Calculated properties

## ordered Sr0.5Ca0.5LiSn in P-3m1, No. 164
HSE06 hybrid DFT results
calculated VBM–CBM gap: 0.00 eV

## ScZrZn in P4/nmm, No. 129
HSE06 hybrid DFT results
calculated VBM–CBM gap: 0.00 eV

## AsS2 in P21, No. 4
rVV10 results
calculated VBM–CBM gap: 1.13 eV

## Li2TlAsI6 in R-3, No. 148
r2SCAN+SOC results
calculated VBM–CBM gap: 1.77 eV